{"formula": "O interstitial defect in amorphous InGaZnO4", "case": "at a site where it rests at charge 0 as a peroxide ion, with O bonded to Ga at 2.00 Å, Zn at 2.28 Å, and O bonded to Ga at 1.93 Å, Zn at 2.14 Å, In at 2.43 Å", "xc": "HISS", "remark": "a learned potential made the glass; not checked against measurements, and a related check on crystals missed; a single hole may be bound too weakly; one site in one model; a lower form of another sort isn't counted", "transition level below conduction band (0/-1) [eV]": 0.41, "transition level above valence band (0/-1) [eV]": 2.84}